compound & symmetry & case & expt. & method & remark & result \\
\hline
TiTaRuCo & P4mm & - & - & DFT-PBE & - & lowest optical phonon at the zone centre (negative if imaginary) 127.2 cm⁻¹ \\
Cd3SeTe2 & P3m1 & constrained to the Hg3SeTe2 lattice & - & PBEsol+D3 & - & calculated smallest direct gap 0.192 eV \\
Pb3Zn2S4Se & R3m & - & - & MACE-MPA-0 (machine-learned potential) & - & energy of formation -0.56 eV/atom \\
HgSb4 & P21/c & - & - & DFT-PBE & doubtful: the gap is so narrow that the bands may be inverted & mean electron mass 0.32 m_e \\
FeMo2 & P-3m1 & P-3m1 ordering, 50% unlike pairs & - & vdW-DF-cx & - & calculated band gap 0.00 eV \\
ordered Mg0.5Zn0.5O & P-4m2 & -3% (001) biaxial strain & - & DFT (LDA) & - & strain normal to the (001) plane 4.640 % \\
indium phosphide & - & - & band gap = 1.35 eV (300 K) & B3LYP & - & calculated smallest direct gap 1.470 eV \\
EuMg2Sb2 & P-3m1 & at 6 GPa & - & DFT-r2SCAN & doubtful & density of states within about 0.2 eV of the Fermi level 0.204 states/eV per atom; spin polarisation near the Fermi level 96.07 % \\